Crystal  Space group  Functional  Result
monoclinic RbMgInP2  C2/m  r2SCAN+rVV10 shifted to the HSE06 gap  long-wavelength refractive index 2.59; high-frequency dielectric constant 6.69; n(589 nm) 2.99; long-wavelength refractive-index anisotropy 0.212; Δn(589 nm) 0.388; photon energy hν at the 1 per micron onset of direct absorption 1.84 eV
monoclinic Na2Y2B2TeO10  P21/c  r2SCAN shifted to the HSE06 gap  long-wavelength refractive index 1.75; high-frequency dielectric constant 3.06; n(589 nm) 1.77; long-wavelength refractive-index anisotropy 0.019; Δn(589 nm) 0.020; V_d 50
monoclinic cobalt metavanadate (CoV2O6)  P21/c  r2SCAN+U shifted to the HSE06 gap  long-wavelength refractive index 2.63; high-frequency dielectric constant 6.93; n(589 nm) 2.92; long-wavelength refractive-index anisotropy 0.405; Δn(589 nm) 0.494; photon energy hν at the 1 per micron onset of direct absorption 2.63 eV
delafossite AgAlO2  R-3m  r2SCAN shifted to the HSE06 gap  long-wavelength refractive index 2.22; high-frequency dielectric constant 4.92; n(589 nm) 2.32; long-wavelength refractive-index anisotropy 0.084; Δn(589 nm) 0.119; V_d 16